Task: estimate the one-shot HSE06 on r²SCAN+rVV10 orbitals and geometries result for a T-phase (P42/nmc) Hf0.5Zr0.5O2 (101) film with 2 layers of metal ions and vacuum on both sides (indexed on a 3.6 × 3.6 × 5.2 Å cell, Hf and Zr in alternate planes, in-plane lattice relaxed, with areas as cut, bare) (remark: not checked against measurements; the film left that phase as it relaxed, and what it became depends on the search; the k-mesh can miss a band edge).
Answer: ionisation energy (mean of both faces) 8.52 eV, electron affinity (mean of both faces) 2.62 eV and theoretical band gap (counting any surface states) 5.90 eV

Q: What does HSE06 on r²SCAN+rVV10 geometries give for a Pca2_1 HfO2 (100) slab in vacuum (6 cation layers) (polar axis along [001], (1×2) surface cell, no adsorbates) (remark: this method missed its lab check; the k-mesh can miss a band edge)?
A: The ionisation energy (from the bulk band edge, mean of both faces) is 8.78 eV.

Task: estimate the r²SCAN+rVV10 result for a Pca2_1 ZrO2 (011) slab in vacuum (8 cation layers) (polar axis ∥ c, 1×2 cell (76 Å²), OH⁻ adsorption on the (+) face and H⁺ adsorption on the (−) face, 1 each per cell) (remark: not checked against measurements; sensitive to the arrangement of H; the k-mesh can miss a band edge).
Answer: ionisation energy (polarization's positive face) 6.43 eV, ionisation energy (polarization's negative face) 6.52 eV, electron affinity (polarization's positive face) 2.44 eV, electron affinity (polarization's negative face) 2.53 eV and theoretical band gap (counting any surface states) 3.98 eV